{"compound": "OH-terminated α-cristobalite SiO2(101) with 4.9 single Si-OH groups per nm²", "system": "band of the skeletal bend at CH bonded to two C and O (mixed with the rock of CH3 bonded to C; skeletal bend at Hf bonded to two Cl and three O; 2 modes per cell) at the reacting site after the step O-HfCl3* + iPrOH → O-HfCl2(OiPr)* + HCl (earlier: HfCl4 binds at O-H and loses Cl as HCl), 1.6 nm² cell", "method": "r2SCAN+rVV10", "remark": "not checked against measurements; the product may have lower forms", "absolute IR intensity A per cell (E-field perpendicular to the surface) [km/mol]": 14}
{"compound": "monoclinic HfO2", "space_group": "P21/c", "system": "Nb on Hf's site next to a vacancy of O, charge +2, spin 1/2, on the O site with 3 Hf at a mean 2.08 Å, about C1 symmetry, nucleus: Hf with 7 O at 2.04 to 2.27 Å, 3.42 Å from the atom with the most spin", "method": "r2SCAN on HSE06 geometries", "spin density integrated over the atom's Voronoi cell [electrons]": 0.004}